DFT results

1. Zr2MgN (Cmcm): DFT (PBEsol) K_0 107 GPa
2. PdIrLa (Imma, no. 74): rMS-RPBEl D(E) averaged from about 0.2 eV below to about 0.2 eV above E_F 0.662 states/eV per atom
3. PtFe2 (C2/m, no. 12): DFT-LDA atomic volume 12.3 Å³/atom
4. HgSb2SeSCl2 (Cm, no. 8): DFT (PBEsol) median optical excitation energy 3.435 eV
5. BiGaPt2Zr2 (I-42d, no. 122): r2SCAN meta-GGA atomic volume 21.4 Å³/atom
6. Au9MnTa2 (P4/mmm, no. 123): HSE06 hybrid DFT (remark: doubtful) K_0 150 GPa
7. In8IrCu3 (Pm-3m, no. 221): DFT (PBEsol) (remark: doubtful) D(E) averaged from about 0.4 eV below to about 0.4 eV above E_F 0.407 states/eV per atom
8. 3R beta-CuCNS, uniaxial [11-20] strain of -1.6%: r2SCAN meta-GGA harmonic mean of the directional hole effective masses 0.704 m_0, ΔE vs. the undeformed cell 0.599 meV per atom, applied uniaxial stress (σ > 0 for tension) -0.595 GPa
9. BiCuCa (P63mc, no. 186): BLYP (remark: doubtful: it includes the strain energy of another functional's geometry) formation energy per atom -0.49 eV per atom
10. L12 Pt3Hf (Pm-3m, no. 221): PET-OMat-S (machine-learned potential) K_0 228 GPa
11. Pt5V3 (P4/mmm, no. 123): PET-OMat-S (machine-learned potential) lowest Γ-point phonon frequency excluding acoustic modes (imaginary reported as negative) 41.67 cm^-1
12. TlCaO6I (P312, no. 149), using the BaTlO6I cell parameters: HSEsol calculated minimum direct energy gap 2.922 eV
13. RuZr6O (P-1, no. 2): DFT (PBEsol) atomic volume 18.5 Å³/atom
14. CuPtRhTi (Pmmm, no. 47), at p = 6 GPa: DFT-LDA calculated band gap 0.00 eV
15. Mg2GeO4 (magnesium orthogermanate) (C2/m, no. 12): mTASK median optical excitation energy 13.74 eV
16. ZnRh3La2 (R-3m, no. 166): r²SCAN+D3(BJ)-ATM atomic volume 18.7 Å³/atom
17. C3H5N9 (P-1, no. 2), +3% isotropic strain within the (001) plane: rVV10 conduction-band effective mass 2.45 m_0
18. C20H8S2 (P21/c, no. 14): r²SCAN+D3(BJ) conduction-band effective mass 7.57 m_0
19. Co3LaBa2O7 (P1, no. 1): PBE+U atomic volume 14.3 Å³/atom
20. Co2ZrY (P4/mmm, no. 123): r2SCAN meta-GGA K_0 104 GPa
21. KRbCs4Sb2 (P-62m, no. 189): PET-OMat-S (machine-learned potential) lowest Γ-point phonon frequency excluding acoustic modes (imaginary reported as negative) 28.12 cm^-1
22. Ga2Cu2Sr (P4/nmm, no. 129): r2SCAN meta-GGA D(E) averaged from about 0.2 eV below to about 0.2 eV above E_F 0.425 states/eV per atom
23. NbW2Se6 (Cm, no. 8): r²SCAN+D3(BJ) formation energy per atom -0.73 eV per atom
24. Co4Hf3Ge4 (Immm, no. 71): optB86b-vdW D(E) averaged from about 0.4 eV below to about 0.4 eV above E_F 0.689 states/eV per atom
25. AlCsTe2 (Immm, no. 71), at p = 6 GPa: r2SCAN meta-GGA atomic volume 32.6 Å³/atom
26. GeH3Br (Cmc21): r²SCAN+D3(BJ) lowest Γ-point phonon frequency excluding acoustic modes (imaginary reported as negative) 41.73 cm^-1
27. Pt2SnS3Se3 (P3m1, no. 156), -2.4% equibiaxial strain in (0001), other strain components zero: GW (G0W0 from PBEsol) calculated minimum direct energy gap 1.593 eV
28. 1T-vanadium diselenide: AM05+SOC D(E) averaged from about 0.2 eV below to about 0.2 eV above E_F 0.589 states/eV per atom, highest spin moment of any atom 0.718 Bohr magnetons, maximum magnitude of the site-projected orbital moment 0.008 Bohr magnetons
29. NiCo (R-3m, no. 166): r2SCAN meta-GGA net spin moment 1.28 μB/atom; vs expt.: Co0.5Ni0.5 (alloy, fcc, Fm-3m): saturation moment per atom 1.173 μB (298 K)
30. cubic cadmium selenide (F-43m, no. 216), +2.4% isotropic strain within the (110) plane: HSE12s calculated minimum direct energy gap 1.398 eV, harmonic mean of the directional hole effective masses 0.293 m_0; vs expt.: unstrained CdSe (P63mc): hole mass 0.6 m_e; unstrained CdSe (zincblende, F-43m): band gap 1.67 eV
31. ZnCdMgSe3 (P63mc, no. 186), at p = 6 GPa: DFT (PBEsol) atomic volume 23.2 Å³/atom
32. NiMgC2O6 (R-3, no. 148): DFT-LDA (remark: doubtful: it includes the strain energy of another functional's geometry) formation energy per atom -1.83 eV per atom